Computed values

We ran rev-vdW-DF2//r2SCAN+rVV10 on the etch step (*Ge)(*Si)(*SiH)Ge(OH) + H2O(g) → (*Si)(*SiH)Ge(OH)2 + *GeH (H2O breaking the Ge-Ge back bond) on Si0.5Ge0.5(100)-(2×1), with one H on each dimer atom (at the Ge that starts bonded to O at 1.81, Si at 2.40, Si at 2.47 and Ge at 2.45 Å, whose 2.45 Å bond breaks, 1.22 nm² cell) (remark: r2SCAN+rVV10 missed its lab check on barriers; one random arrangement of the alloy) and found that its activation barrier (from the adsorbed state) is 1.72 eV, its transition-state energy (relative to the separated reactants) is 1.26 eV and its reverse barrier is 0.69 eV. We ran hybrid DFT (HSE06) on C_O in hexagonal lanthanum oxide (space group P-3m1, no. 164) (μ_tot(q = +4) = 0 μB, μ_tot(q = +3) = 1 μB, q = +3 in a metastable atomic configuration) (remark: it has rearranged away from the named sites; one charge is never the lowest (negative U); an unsure charge correction; the host also self-traps holes; such barriers missed their lab check, and real ones can be far lower) and found that its classical capture barrier from the configuration-coordinate curves (hole capture at charge +3) is 0.59 eV and its Marcus capture barrier (hole capture at charge +3) is 0.78 eV. When a Si dangling bond (backed by three Si) near the interface of HfSiO4 on Si(001) (0.6 Å into the Si from interface 1, the upper (001) face of Si against HfSiO4, total charge 0, reaction: among the atoms of Si• + HCl, a step that breaks Cl-H and forms Si-H) is calculated with DFT (r2SCAN) (remark: one path at one site in one model; a more direct path may be much lower; not checked against measurements), the energy of the transition state relative to the neutral dangling bond alone and HCl in the gas is 0.52 eV. When a 6-atom indium cluster supported on monolayer PtSe2 in the 1T phase (unreacted with the surface) is calculated with rev-vdW-DF2 (remark: the same calculation in r2SCAN+rVV10 missed its lab check), the energy of the heaped or upright form less the flat-lying form is 0.29 eV. We ran hybrid DFT (HSE06) on an O vacancy near the interface of SiO2 on polar Al0.25Ga0.75N surfaces (5.9 Å into the amorphous SiO2 from interface 1, the metal face, (0001), of Al0.25Ga0.75N against SiO2, total charge 0, reaction: among the atoms of Si-Si + a free H atom, a step that forms Si-H) (remark: one path at one site in one model; the start was held apart, and is no minimum; not checked against measurements) and found that its reaction energy (final less initial state) is -3.23 eV. We ran CCSD(T)//ωB97X-D3(BJ) on the gas-phase formation of TiH4 and BH2Cl from TiH3Cl and BH3 via ligand exchange (remark: not checked against measurements) and found that its reaction enthalpy at 298 K is 124.9 kJ/mol. We ran optB86b-vdW on r2SCAN geometries on Fe_Hf in hafnium carbide (space group Fm-3m, no. 225) (chemical potentials bounded by the elemental phases or spontaneous vacancy formation, competing compounds not considered) (remark: not checked against measurements) and found that its solution energy (Hf-rich, Fe from bulk Fe) is 4.21 eV and its solution energy (C-rich, Fe from bulk Fe) is 2.80 eV. We ran B2GP-PLYP-D3(BJ)//ωB97X-D3(BJ) on the gas-phase ion-pair formation e⁻ + AsH(NEt2)2 → AsH(NEt2)⁻ + NEt2⁺ (rearranged) + e⁻ (remark: not checked against measurements) and found that its thermochemical threshold energy at 0 K is 6.43 eV. When hydrated HF2⁻ cleaving the Si-Si bond of Si(OH)3-SiH2CH3, a cluster model of C-doped Si (3 additional explicit H₂O, etchant at 1 mol L⁻¹, associative reaction path) is calculated with r2SCAN-D4/SMD//B3LYP-D4 (remark: this method missed its lab check; the change with temperature is unreliable), the log10 of the Eyring rate per bond in s⁻¹ (80 °C, 1 mol/L of etchant) is -0.9. When a W atom (bonded to 4 N, and to 3 N of the surface) of intact adsorbed W(NtBu)2(NMe2)2 on clean β-Si3N4(0001) surface (adsorption density 0.67 nm⁻²) is calculated with PBEsol ΔSCF on r2SCAN+rVV10 geometries (remark: not checked against measurements; the surface is metastable, as it has a lower form; partly dissociated, with a bond stretched by over 18%; less sure, as electrons probably drifted into a level that the hole pulls down; less sure for a transition metal in a compound), the core-level W 4f7/2 binding-energy shift (relative to W bonded to 4 N in gaseous W(NtBu)2(NMe2)2) is 1.84 eV. When a Si atom (bonded to 4 C at 1.87 to 1.96 Å; 2.5 Å from the defect's centre; 0.7 Å into the 4H-SiC from the interface at the Si face (0001) of 4H-SiC) at interstitial H (charge +1; 1.1 Å into the amorphous SiO2 from the interface at the Si face (0001) of 4H-SiC) in a stack of nitrided SiO2 on the polar faces of 4H-SiC is calculated with HSE06 ΔSCF (remark: atoms' shifts narrowly missed their lab check; one small model of the interface; the frozen core made Si's shifts 12% too large in test molecules), the core-level Si 2p binding-energy shift (relative to the same atom without the defect) is 0.67 eV. When an N atom (in H3N2; bonded to 2 H and N, and to Cu of the surface) of the adsorbed product of the step N2H4 → NHNH2* + H* (N2H4 dissociates at a bond to H) on bare Cu(110) (coverage 0.93 per nm²) is calculated with PBEsol ΔSCF on r2SCAN+rVV10 geometries (remark: not checked against measurements; the product may have lower forms), the core-level N 1s binding-energy shift (relative to N bonded to 2 H and N in gaseous N2H4, after adding the adsorbate-free surface's work function) is -1.11 eV. When the reaction Ir(C2H4)2(acac)* → Ir(CH3C(O)CC(CH3)O)(C2H4)2* + H* on Ir(211) precovered with 4.4 Al per nm² (1.82 nm² cell, acac: acetylacetonate) is calculated with optB88-vdW//rev-vdW-DF2 (remark: the same calculation in rev-vdW-DF2 missed its lab check on clean surfaces' barriers; the barrier may be far too high, as the path may not begin at the reactant's lowest pose; the clean surface's value is doubtful), the energy of the transition state less that on the clean surface, both relative to the gas is -0.75 eV. We ran r2SCAN with half a core hole on the mean spectrum of 8 random O atoms in amorphous gallium-zinc oxide (5:1 Ga:Zn) (pristine structure from quench run 5, 1 eV line broadening, absolute energy scale set by the measured peak of ZnO) (remark: not checked against measurements; a learned potential made the glass) and found that its peak cross-section of the O K-edge absorption (the only peak) is 1.07 Mb. When Os_Ga in gallium phosphide (S = 1/2 center, net charge 0, symmetry ~C3v) is calculated with hybrid DFT (HSE06), the net spin on all the Ga atoms is 0.19 electrons, the net spin on all the Os atoms is 0.48 electrons and the net spin on all the P atoms is 0.33 electrons. When the CsCl-type NiAl Σ3 (111)[1-10] symmetric tilt boundary with Mo replacing Al (solute coverage 7.04 atoms/nm²) is calculated with LAK + Landauer transport (remark: the same calculation in r2SCAN missed its lab check on pure metals' clean boundaries; may not be converged), the specific resistance added to the clean boundary's is 0.837 fΩ m², the specific resistance is 1.55 fΩ m², the mean electron reflection probability is 62.6 % and the Landauer conductance per area is 0.4027 ×10¹⁵ S/m². We ran r2SCAN on HSE06 geometries on the Be_B–Be_B center in h-boron nitride (space group P63/mmc, no. 194) (at the measured lattice, charge +1, spin 3/2, about C1 symmetry, nucleus: B with 3 N at 1.43 to 1.45 Å, 1.43 Å from the atom with the most spin) (remark: in a test radical the isotropic part was over 25% off the all-electron value) and found that its isotropic ¹¹B hyperfine coupling a is -9.99 MHz and its axial ¹¹B hyperfine coupling b (A∥ = a + 2b) is 1.32 MHz. When an extra Zn atom in amorphous Y2O3 (charge +2, mean over cells' lowest sites) is calculated with DFT (r2SCAN) (remark: this method missed its lab check; a learned potential made the glass), the distance from Zn to its nearest atom is 1.88 Å. We ran PBEsol with a finer k-mesh on r2SCAN+rVV10 geometries on a wurtzite Al0.67Sc0.33N(0001) film sandwiched between two Mo(110) electrodes under short-circuit boundary conditions (8 cation planes thick, ordered alloy with zigzag chains of the rarer cation, bcc Mo strained to fit the film, single domain, with 1/3 F added for each outermost cation at its top interface, polarized away from the top interface) (remark: the same calculation in HSE06 missed its lab check; an interface reacted) and found that its electron barrier (interface that the polarization points away from) is 0.84 eV, its electron barrier (interface that the polarization points toward) is 1.12 eV, its hole barrier (interface that the polarization points away from) is 1.92 eV and its hole barrier (interface that the polarization points toward) is 1.65 eV. When a parallel bilayer of GaS sliding from AbbA BccB to AbbA CaaC stacking (under a vertical pressure of 1 GPa, sites lettered from the bottom, anions in capitals) is calculated with optB86b-vdW (remark: not checked against measurements), the lattice constant (fixed at the lone layer's) is 3.592 Å, the change in the electrostatic potential step (vacuum above minus below) is 45.0 mV, the switchable 2D polarization (half the magnitude of the change in the vertical dipole per area) is 0.199 pC/m, the peak interlayer shear stress is 461 MPa, the 2D elastic constant C11 of one layer is 86.4 N/m and the 2D elastic constant C12 of one layer is 20.1 N/m. We ran CCSD(T)//ωB97X-D3(BJ) on the gas-phase dissociative electron attachment e⁻ + In(SiCl3)Cl2 → InCl2⁻ + SiCl3 (remark: not checked against measurements) and found that its thermochemical threshold energy at 0 K is -0.80 eV. When α-In2Se3-type monolayer In2Se2Te (Se-In-Te-In-Se, bottom to top) (initialized polar with the tetrahedrally coordinated metal underneath the octahedrally coordinated one, then relaxed) is calculated with DFT (PBEsol) (remark: not checked against measurements; rough, as the gap is nearly or fully closed; another form is lower than the polar one), the valence band maximum relative to the vacuum above is -5.569 eV and the conduction band minimum relative to the vacuum above is -5.569 eV. We ran hybrid DFT (HSE06) on an O atom (bonded to 1 C at 1.44 Å and 1 Al at 1.75 Å with an angle of 138°; 2.4 Å from the defect's centre; 0.5 Å into the amorphous Al2O3 from the interface at the C face (000-1) of 4H-SiC) at an O vacancy (charge -1; spin moment 1 μB; 1.8 Å into the amorphous Al2O3 from the interface at the C face (000-1) of 4H-SiC) in a stack of Al2O3/4H-SiC(0001) interface (remark: one small model of the interface) and found that its intrinsic-atomic-orbital (IAO) charge of O (ground state) is -0.65 e. When the band of the Al-O stretch of O bonded to Al and two Zn (one mode per cell) at the reacting site after the step O-H* + O-AlCl2* → (O)2AlCl* + HCl (earlier: AlCl3 monomer binds at O-H and loses Cl as HCl) on a-InGaZnO4 with 6.9 surface OH sites per nm² (simulation cell of 1.2 nm²) is calculated with r2SCAN+rVV10 (remark: not checked against measurements; one small patch, and a learned potential made the glass; other bonds also changed, which the equation doesn't show; the product may have lower forms), the infrared intensity (per cell, field normal to the surface) is 15 km/mol. When interstitial Ga near the interface of amorphous Al2O3 on amorphous InGaZn4O7 (0.2 Å into the amorphous Al2O3 from interface 1, bonded to 4 O at charge +3, bonded to 3 O + 2 Zn at charge +1) is calculated with hybrid DFT (HSE06) (remark: one site in one model; shallow levels aren't counted; includes a wider rearrangement of the stack; the defect moves or rebonds away from this site; its depth differs with its charge), the stable charge across the gap of amorphous InGaZn4O7 is 3 e. We ran HISS on the W_Hf–H_i center in ordered Hf0.5Zr0.5O2 (space group Pc, no. 7) (μ_tot(q = -1) = 2 μB, μ_tot(q = -2) = 1 μB, q = -1 in a metastable atomic configuration) (remark: the host also self-traps holes; such values missed their lab check) and found that its emission width at 0 K (hole capture at charge -2) is 0.49 eV. We ran rev-vdW-DF2 on the reaction Si3H8* → SiH3SiH2* + SiH3* on Si-terminated IrSi(011) (axes b < a < c) precovered with 2.5 CH2CHCH2 per nm² (A = 1.57 nm²) (remark: not checked against measurements; it may split as it lands) and found that its reaction energy (each species adsorbed separately) is -2.95 eV. When Cu_Os in OsAl (space group Pm-3m, no. 221) is calculated with RPBE on r2SCAN geometries (remark: not checked against measurements), the solution energy (against bulk Cu and bulk Os) is 0.08 eV. When an O dangling bond (backed by one Si) with F in place of the O near the interface of SiO2 on Si(001) (model 2) (3.8 Å into the a-SiO2 from interface 2) is calculated with HISS (remark: one site in one model; shallow levels aren't counted), the stable charge across the gap of Si is 0.00 e. When an O atom (bonded to 2 Ga and 1 Zn at 1.82 to 1.95 Å) in a-InGaZnO (In:Ga:Zn = 2:1:3) (undefected host, quenched structure no. 4) is calculated with HSE06 on r2SCAN geometries (remark: such values missed their lab check; a learned potential made the glass), the quadrupole coupling C_Q of ¹⁷O is -5.31 MHz. We ran optB86b-vdW on r2SCAN geometries on vanadium at the Ti position in titanium monosilicide (space group Pnma, no. 62) (chemical potentials bounded by the elemental phases or spontaneous vacancy formation, competing compounds not considered) (remark: not checked against measurements) and found that its solution energy (Ti-rich, V from bulk V) is 0.86 eV and its solution energy (Si-rich, V from bulk V) is -0.69 eV. When gaseous Co(NMe2) (name: (dimethylamido)cobalt) is calculated with binary-encounter-Bethe (BEB) theory on G0W0 levels//ωB97X-D3(BJ) (remark: not checked against measurements; a ground state's spin is unsure; spin-contaminated), the peak total electron-impact ionization cross section is 13.9 Å² and the electron energy at the peak of the ionization cross section is 80 eV.